Simulation summary

DFT-r2SCAN predicts that CsBaI3 (#62) (uniaxial strain ε = -0.75% along [001]) has a mean atomic volume of 50.6 Å³/atom.